Compound  Method  Remark  Reaction energy with each species adsorbed separately [eV]
the reaction CHNH* → HCN* + H* on Cu(111)  r2SCAN+rVV10//rev-vdW-DF2  not checked against measurements  0.35
the reaction CCCO* → C2* + CO* on Ru(10-15)  RPBE//rev-vdW-DF2  not checked against measurements  -0.62
the reaction Rh(CH2CHCH2)(CO)2* + H* → Rh(CO)2* + CH3CHCH2* on Al/Rh-terminated RhAl(110)  RPBE//rev-vdW-DF2  this method puts whole depositions too far uphill  -0.22
elementary step cyclo[C(CCH<sub>2</sub>)CHCH(O)CHCHCH]* + O* -> cyclo[C(CCH)CHCH(O)CHCHCH]* + OH* on the Mo(111) surface  optB88-vdW//rev-vdW-DF2  not checked against measurements  0.46